compound, space group, theory, remark, result, expt.
NaMnTe2, P-3m1, r2SCAN, the magnetic order is undecided, largest atomic moment 4.16 μB; magnetisation 0.43 T; size of the spin polarisation at Fermi level 99 %; lead of parallel spins over the best other order 3.5 meV per magnetic atom, -
Mg2VO3, "Immm, #71", HSE06, -, largest atomic moment 2.18 μB; magnetisation 0.00 T; lead of parallel spins over the best other order -180 meV per magnetic atom, -
Ti2NbRh2Au2, "I4/mmm, #139", r2SCAN, the magnetic order is undecided, largest atomic moment 0.42 μB; magnetisation 0.00 T; size of the spin polarisation at Fermi level 0.00 %; lead of parallel spins over the best other order -1 meV per magnetic atom, -
FePd8, "I4/mmm, #139", r2SCAN, -, largest atomic moment 3.60 μB; magnetisation 0.56 T; size of the spin polarisation at Fermi level 64 %; lead of parallel spins over the best other order 108 meV per magnetic atom, -
Cs4Nb20S41, "P3m1, #156", r2SCAN+rVV10, the magnetic order is undecided, largest atomic moment 0.42 μB; magnetisation 0.01 T; size of the spin polarisation at Fermi level 0.00 %; lead of parallel spins over the best other order -12 meV per magnetic atom, -
MnIn14GeTe8Se16, Cm, r2SCAN+rVV10, the magnetic order is undecided, largest atomic moment 4.26 μB, -
T′-La2CuO4, "I4/mmm, #139", r2SCAN, -, largest atomic moment 0.48 μB; magnetisation 0.00 T; lead of parallel spins over the best other order -41 meV per magnetic atom, "La2CuO4 (Cmce): ordered moment 0.48 μB (for Cu, antiferromagnetic Néel state)"
SrZnMn(PO4)2, "P-1, #2", r2SCAN+U, -, largest atomic moment 4.17 μB; magnetisation 0.00 T; lead of parallel spins over the best other order -4 meV per magnetic atom, -
MgV2O4(OH)2, "Pnma, #62", r2SCAN, the magnetic order is undecided, largest atomic moment 0.67 μB; magnetisation 0.00 T; lead of parallel spins over the best other order -18 meV per magnetic atom, -
GdIn11Ge6Te35Se, "P1, #1", r2SCAN+rVV10, the magnetic order is undecided, largest atomic moment 7.01 μB; magnetisation 0.04 T; lead of parallel spins over the best other order 0.0 meV per magnetic atom, -
LiMg14Ni4TcO20, "P-1, #2", r2SCAN+U, -, largest atomic moment 1.65 μB; magnetisation 0.03 T; lead of parallel spins over the best other order -90 meV per magnetic atom, -
CoRu3, "P-6m2, #187", r2SCAN, -, largest atomic moment 1.82 μB; magnetisation 0.37 T; size of the spin polarisation at Fermi level 15 %; lead of parallel spins over the best other order 22 meV per magnetic atom, -